First-principles data

Compound & Space group & Functional & Modulus of rigidity (G) [GPa] & Elastic modulus (E) [GPa] & Poisson's ratio & D$_{calc}$ [g/cm^3] & B [GPa] & Elastic anisotropy (universal index) & measured \\
\hline
MnSeO4 & Pmn21 & r2SCAN+U & 31.7 & 82.5 & 0.30 & 4.32 & 67.9 & 0.17 & MnSeO4 (α, NiSO4 type, Cmcm): density = 4.311 g/cm³ (X-ray density) \\